r²SCAN+rVV10 predicts that a (100) TiO2/GeO2 SL (anatase) (2 and 1 cation planes in turn, stress-free, space group Imma) (remark: not checked against measurements) has an effective coordination number (ECN) of germanium of 6, a maximum displacement of germanium atoms from their ideal sites of 0.03 Å and a maximum displacement of oxygen atoms from their ideal sites of 0.13 Å.
HSE06 on r²SCAN geometries predicts that an O atom (bonded to 1 Ga and 2 Zn at 1.82 to 1.95 Å) in amorphous gallium-zinc oxide (1:5 Ga:Zn) (defect-free, quenched sample 5) (remark: such values missed their lab check; a learned potential made the glass) has a ¹⁷O C_Q of 4.44 MHz.
LAK on r²SCAN geometries gives indium-doped α-Ga2O3 (R-3c), 6.25% Ga-site substitution, 2.6×10²¹ cm⁻³ (periodic array of neutral dopants, at the undoped r2SCAN lattice, no spin-orbit coupling) (remark: not checked against measurements) a host-core-aligned shift of the valence band maximum (VBM) with doping of -0.011 eV, an unfolded spectral weight of the valence band maximum of 97 %, an indium character of the valence band edge of 2.2 %, a doping-induced conduction band edge shift (aligned at the host cores) of 0.017 eV, a spectral weight retained by the conduction band edge of 99 % and a fraction of the conduction band edge state on indium of 5.6 %.
r²SCAN-D4//ωB97X-D3(BJ) gives the reactant complex of the gas-phase ligand exchange Rh(acac)(cod) + AlH(CH3)2 → RhH(cod) + Al(acac)(CH3)2 (singlet; acac: acetylacetonate, cod: 1,5-cyclooctadiene) (remark: not checked against measurements) an enthalpy relative to the separated reactants at 298 K of -77.8 kJ mol⁻¹.
LC-ωPBE-D3(BJ)/SMD//B3LYP-D4 predicts that aqueous-phase Si–F hydrolysis of Si(OH)3-F by H2O (2 further explicit waters, in pure water, associative path) (remark: this method missed its lab check; the change with temperature is unreliable) has a log₁₀(k_TST/s⁻¹) per bond (pure H₂O, 80 °C) of -0.3 and a log₁₀(k_TST/s⁻¹) per bond (pure H₂O, 160 °C) of 0.3.
r2SCAN predicts that a substitutional N impurity at the As site adjacent to a substitutional Si impurity at the As site (N_As–Si_As) in ZB GaAs (charge -1, Cs symmetry, local vibrational mode: the 5th highest of 6, mainly a stretch of Ga-Si) has a fraction of the mode's kinetic energy localized on the defect's Si atom of 0.77, a fractional contribution to the mode kinetic energy from a Ga neighbour 2.41 Å away from the Si of the defect of 0.10, a squared amplitude of the normalised mass-weighted eigenvector on a Ga atom 2.37 Å from the defect Si, larger of 2 such values of 0.05, a kinetic energy fraction of the mode localized on the smaller contributor of the 2 Ga neighbors at 2.37 Å from the defect Si of 0.05 and an angle of the mode eigenvector to a ⟨111⟩ axis at the defect's silicon atom of 23 deg.
PBE0-D3(BJ)/SMD//B3LYP-D4 gives aqueous acid attack by H3O⁺ on cluster-modeled TiO2 (Ti(OH)3-OTi(OH)3) with hydrolytic Ti-O bond rupture (4 further explicit waters, etchant at 1 mol/L, hydrolysis) (remark: this method missed its lab check; the metal has fewer neighbors than in many solids, so may react far more easily than its film; the metal may hold too few waters; ωB97M-V's barriers on metals are below measured ones; forms with a further bridge, which can be much lower, were left out) a largest free energy barrier at 25 °C measured from the reactants or any preceding minimum of 56.5 kJ mol⁻¹ and a log10 of the Eyring rate constant per bond (s⁻¹) at 25 °C and 1 M etchant of 2.9.
r²SCAN ΔSCF on r²SCAN+rVV10 geometries gives a Ti atom (bonded to 4 Cl, and to O of the surface) of intact adsorbed TiCl4 on TiO2(001) (anatase, hydroxylated, terminal OH at 4.7 nm⁻²) (coverage 0.78 per nm²) (remark: not checked against measurements; the real surface's full reconstruction is left out; a bond of the surface opens; less sure, as electrons probably drifted into a level that the hole pulls down; less sure for a transition metal in a compound) a Ti 2p3/2 BE shift from Ti with 4 bonded Cl neighbors in TiCl4 vapor of -1.34 eV and a final-state relaxation contribution to the Ti 2p3/2 chemical shift from titanium bonded to 4 chlorine atoms in the free TiCl4 molecule of -1.30 eV.
HSE06-D3(BJ)//r²SCAN+rVV10 predicts that the etch step (*O)3Si(OH) + HCl(g) → (*O)2SiCl(OH) + *OH (HCl breaking the Si-O back bond) on α-quartz SiO2(10-10) with 7.6 vicinal silanols per nm² (1.31 nm² cell) (remark: not checked against measurements) has an adsorption energy E_ads before reaction (negative = exothermic) of -0.42 eV, an energy change on forming the product from the separated reactants of 1.07 eV and an energy of reaction from isolated reactants to product at the most favorable site sampled of 0.36 eV.
DD-r²SCAN predicts that Ga at a substitutional site adjacent to Te at a substitutional site (Ga_Si–Te_Si) in diamond cubic Si (space group Fd-3m) (net spin 0 μB at charge +1 and 1 μB at charge 0) (remark: depends on the cell's size; such values missed their lab check) has a lattice relaxation energy in charge state +1, starting from the relaxed structure of charge state 0 of 0.03 eV, a Huang–Rhys factor in charge state +1, starting from the geometry of charge state 0 of 1.5, an energy of the effective phonon mode at charge +1, 1D configuration coordinate for the +1/0 transition of 20 meV, a lattice relaxation energy in charge state 0, starting from the relaxed structure of charge state +1 of 0.02 eV, a Huang–Rhys factor in charge state 0, starting from the geometry of charge state +1 of 1.3 and an energy of the effective phonon mode at charge 0, 1D configuration coordinate for the +1/0 transition of 18 meV.
rev-vdW-DF2 predicts that an ordered monolayer of the thiol C11H22S (R-SH → RS* + H*, R = undec-10-enyl, H* on a surface anion) on clean rutile SnO2(110) slab (3.11 molecules per nm², 2 per cell) (remark: this kind of calculation missed its lab check; sensitive to the slab's thickness; such tilts were far too large) has an average tail tilt angle from the surface normal of 56 deg.
PBEsol predicts that Au-vacancy-assisted migration of Au-site Mg in Au (space group Fm-3m) (path: the lowest for long-range travel) (remark: a rival form or path lies close; this method missed its lab check) has a lowest eigenvalue of the saddle-point elastic dipole tensor relative to the orientation-averaged ground state (positive for lattice expansion) of 1.2 eV, a ΔP_2 (ΔP_1 ≤ ΔP_2 ≤ ΔP_3), principal values of the saddle-point elastic dipole minus the orientation-averaged ground-state dipole, positive = expansive of 2.1 eV and a largest eigenvalue of ΔP_ij = P_ij(saddle) − ⟨P_ij(ground state)⟩ averaged over orientations (positive for lattice expansion) of 7.4 eV.
r²SCAN molecular dynamics gives the recoil ejection of Hf from the surface of rearranged form of bare monoclinic HfO2(001), then modified (O replaced by S: 2.8 per nm²) (kick along the outward normal to the Hf atom, which has 4 Hf-O and 2 Hf-S bonds to the surface and lies 1.16 Å below the highest atom, 1.06 nm² cell at 0 K, one trajectory after a recoil of 16.98 eV) a potential energy change at 117.97 fs of 11.72 eV, a potential energy change at 154.83 fs of 12.32 eV, a potential energy change at 209.59 fs of 12.22 eV, a potential energy change at 270.78 fs of 12.83 eV and a potential energy change at 321.13 fs of 12.71 eV.
LAK with a full core hole on r²SCAN geometries gives an O atom (neighbours Ga at 1.89 Å (which has 4 O), Ga at 1.97 Å (4 O), In at 2.20 Å (5 O); 1.97 Å from the defect) at an O vacancy (charge +2; the missing O was bonded to 1 In and 2 Ga; nearest metals Ga at 2.0 Å, In at 2.0 Å, Ga at 3.0 Å, Ga at 3.1 Å and Ga at 3.5 Å) in amorphous mixed oxide of indium, gallium and zinc in the atomic proportions 2:3:1 (1 eV broadening, energy scale calibrated to ZnO's measured peak) (remark: not checked against measurements; a learned potential made the glass) an O K-edge absorption cross section at the 1st of 4 peaks of 1.17 Mb, an O K-edge XAS intensity at the top of peak 2 of 4 (as a cross section) of 0.66 Mb, an O K-edge absorption cross section at the 3rd of 4 peaks of 0.56 Mb and a maximum cross-section of the 4th of 4 peaks in the O K-edge absorption spectrum of 0.47 Mb.
r2SCAN gives a Zn atom (with a share of the trapped electrons; neighbours O at 1.98 and 1.99 Å; nearest metal In at 2.55 Å; 5.41 Å from the defect) at interstitial H (charge -1; as a hydroxyl; nearest metals Ga at 2.5 Å, In at 2.7 Å, Ga at 2.7 Å, In at 2.9 Å and Ga at 3.1 Å) in amorphous mixed oxide of indium, gallium and zinc in the atomic proportions 3:1:1 (remark: a learned potential made the glass; it may ionize in a larger cell; metals trap two of the electrons, and in HSE06 such forms are almost never as stable as charge +1; includes a lasting rearrangement of the glass) a gain ΔN_s in sphere-integrated s-state occupation, referenced to the same atom in the defect-free system of 0.07.
PBE0-D3(BJ)//ωB97X-D3(BJ) predicts that the gas-phase dissociative ionization e⁻ + Se(NH2)(OtBu) → Se(OtBu)⁺ + NH2 + 2 e⁻ (remark: not checked against measurements) has a 0 K thermochemical limit for the reaction of 10.66 eV.
HSE06 on r²SCAN+rVV10 geometries gives layered hexagonal (held flat) AlN with Zn on 8.33% of the cation sites and Hf on 8.33% of the cation sites (clamped to the wurtzite phase's (0001) plane at +3% biaxial strain, one quasi-random Al40Zn4Hf4N48 cell) (remark: this method missed its lab check) a theoretical E_g (counting any defect levels) of 3.39 eV.
rev-vdW-DF2 predicts that Al dopant at the coincidence-site-lattice interface between Ru(0001) and two stacked graphene sheets (one solute atom per 0.82 nm², matched at 13:16 surface cells, rotated by 13.9°, graphene strained by -1% and -1%) (remark: not checked against measurements; an idealized interface, with no sites tried inside the graphene) has a minimum segregation energy over all sites, relative to a substitutional site in bulk Ru (negative if bound) of -0.94 eV.
PBEsol on rescaled r²SCAN geometries gives the substitutional Ta-Ta pair on Cu sites in Cu (space group Fm-3m) (108-site supercell, 3.57 Å apart, on lattice sites 3.57 Å apart, sharing 4 host neighbours) (remark: the same calculation in r2SCAN missed its lab check on indium's pairs in Cu and Ag; the interaction reaches far, so further shells and periodic images may matter) a binding energy of the complex (positive if association is favoured) of 0.092 eV.
ωB97M-V/C-PCM//B3LYP-D4 gives the aqueous reaction of HF2⁻ and NH4⁺ with SiF3-NHSiH3 (a model cluster for Si3N4) that breaks the Si–N bond (3 further explicit waters, etchant at 1 mol/L, its parts already together, associative path) (remark: this method missed its lab check) a Gibbs free energy of the fourth intermediate (adduct) relative to the separated reactants at 25 °C of -50.6 kJ mol⁻¹ and a Gibbs free energy of the fifth transition state (Si–N bond cleavage) relative to the separated reactants at 25 °C of -13.2 kJ mol⁻¹.
r2SCAN gives an As dangling bond (backed by two Ga and one As) near the interface of Al2O3 on As-terminated GaAs(001) (1.2 Å into the GaAs from interface 1, the upper As-terminated (001) face of GaAs against Al2O3, total charge 0, reaction: among the atoms of As• + HCl, a step that breaks Cl-H and forms As-H) (remark: one path at one site in one model; a more direct path may be much lower; only H's modes are counted; not checked against measurements) a change in forward barrier height due to zero-point energy, for hydrogen of -0.017 eV, a ZPE(TS) − ZPE(initial state), D isotope of -0.012 eV, a ΔE_ZPE,rev (H) of -0.017 eV, a ZPE correction to the reverse activation energy (D) of -0.012 eV, a ZPE correction to ΔE_rxn with ordinary hydrogen (protium) of 0.000 eV and a ΔZPE of reaction for D of 0.000 eV.
PBEsol + non-self-consistent spin-orbit coupling on rescaled r²SCAN geometries predicts that a substrate-free layer, 0.67 nm thick, parallel to the (0001) plane of Re (space group P6_3/mmc) (3 atomic layers, 300 K, current along [11-20]) (remark: not checked against measurements) has a ballistic conductance per unit width for a Fermi level shift of -0.2 eV of 13.1 G₀/nm, a ballistic conductance per unit width for a Fermi level shift of -0.1 eV of 14.1 G₀/nm, a ballistic conductance per unit width for a Fermi level shift of +0.1 eV of 14.0 G₀/nm and a ballistic conductance per unit width for a Fermi level shift of +0.2 eV of 12.9 G₀/nm.
HSE06 predicts that H interstitial in amorphous Ga-Sn-O (Ga:Sn = 1:1) (Fermi level at the conduction band minimum, against ½H2) (remark: a learned potential made the glass; not checked against measurements) has a std. dev. of formation energy over sites, q = +1 of 0.18 eV and a site-to-site standard deviation of the defect formation energy (q = -1, hydride only for q = -1) of 0.35 eV.
LAK on r²SCAN geometries gives an H atom (neighbours In at 1.98 Å (which has 4 O), In at 2.01 Å (5 O); nearest O at 2.68 and 2.70 Å) at an O vacancy holding one H (charge +1; as H on metal; the missing O was bonded to 2 In, 1 Ga and 1 Zn; nearest metals In at 2.0 Å, In at 2.1 Å, Ga at 2.7 Å, Zn at 2.9 Å and Zn at 3.0 Å) in amorphous mixed oxide of indium, gallium and zinc in the atomic proportions 3:2:1 (remark: such values missed their lab check, which had only other elements; a learned potential made the glass) a NQCC C_Q for ²H of 0.041 MHz and an electric field gradient asymmetry parameter of 0.32.
RPBE predicts that Y diffusion along the (10-12)[1-210] symmetric tilt grain boundary in hcp Ru (remark: the same calculation in r2SCAN missed its lab check) has an E_m of the Y–vacancy complex on Ru sites, ∥ [1-210] of 2.40 eV and an E_m of the Y–vacancy complex on Ru sites, ∥ [10-1-1] of 3.64 eV.
r2SCAN predicts that Zn hopping along the Cu/TiN coincidence interface (Cu(111) ∥ TiN(111), N-terminated) (matched at 4:3 surface cells, rotated by 30°, TiN strained by -2.4% and -2.4%) (remark: this method missed its lab check; an idealized interface) has a segregation energy, E_seg, with respect to the most stable bulk site in Cu (negative for attraction) of 0.00 eV.
HISS predicts that a vacant O site with F introduced at the defect near the boundary between HfO2 and (001)-oriented Si (1.1 Å into the amorphous HfO2 from interface 1, the upper (001) face of Si against HfO2) (remark: one site in one model; not checked against measurements) has an energy of passivation with F2 molecules as the source or sink of atoms (E_F midway between the Si VBM and CBM, negative if exothermic) of -5.08 eV and a passivation energy with HF, releasing 1/2 H2 (negative if exothermic, Fermi level at Si midgap) of -2.04 eV.
PBEsol predicts that the band of the rock of CH3 bonded to C (mixed with the twist of CH2 bonded to C and Zn; the lower in wavenumber of 2 such; 2 modes per cell) at the reacting site after the step O-H* + ZnEt2 → O-ZnEt* + C2H6 on amorphous InGaZnO4 surface model (OH coverage = 6.9 nm⁻²) (1.2 nm² cell) (remark: not checked against measurements; one small patch, and a learned potential made the glass; the product may have lower forms) has an IR intensity per cell with the field normal to the surface of 1.3 km/mol.
LAK on r²SCAN geometries gives an H atom (of a hydroxyl; nearest O at 0.971 and 2.02 Å; its O has In at 2.16 Å (which has 5 O), In at 2.21 Å (6 O)) at interstitial H (charge -1; as a hydroxyl; nearest metals In at 2.8 Å, In at 2.9 Å, Ga at 2.9 Å, In at 3.0 Å and In at 3.1 Å) in amorphous indium-gallium oxide (2:1 In:Ga) (remark: such values missed their lab check, which had only other elements; a learned potential made the glass; metals trap two of the electrons, and in HSE06 such forms are almost never as stable as charge +1; includes a lasting rearrangement of the glass) a NQCC C_Q for ²H of 0.276 MHz and an electric field gradient asymmetry parameter of 0.04.
HSE06 ΔSCF on r²SCAN+rVV10 geometries predicts that a surface O atom (bonded to 2 Zr, and to Zr of the adsorbate; 0.3 Å below the adsorbate-free surface's top heavy atom) beside the adsorbed product of the step O-H* + ZrBr4 → O-ZrBr3* + HBr on hydroxylated monoclinic ZrO2(-111), with 4.5 bridging OH per nm² (coverage 0.75 per nm²) (remark: its lab check passed, but had no case like this; the product may have lower forms) has an O 1s binding energy (referenced to the vacuum level of the adsorbate-free surface, calibrated to one measured line) of 534.41 eV and an O 1s BE shift from the substrate signal of -0.22 eV.
B3LYP-D4/C-PCM predicts that the first transition state in the aqueous cleavage of the Ge-Ge bond of GeH(OH)2-GeH3 (a cluster model of germanium) by HF with H3O⁺ (3 further explicit waters, etchant at 1 mol/L, its parts already together, associative path; at this point: Ge-F forms and 2 H transfers) has a Ge–Ge distance to the leaving group of 2.431 Å, an unsigned wavenumber of the imaginary mode of 429 1/cm, an incipient Ge–F bond length of 2.216 Å and a ∠(forming bond, bond to LG) of 82 deg.
PBE0-D3(BJ)/SMD//B3LYP-D4 gives the aqueous cleavage of the Si-Si bond of Si(OH)-Si at a corner of a ten-atom cage cut from silicon and capped with H, as on a (111) face (a cluster model of silicon) by NH2O⁻ (3 further explicit waters, etchant at 1 mol/L, associative path) (remark: this method missed its lab check; the change with temperature is unreliable) a log10 of the Eyring rate constant per bond (s⁻¹) at 80 °C and 1 M etchant of 4.9.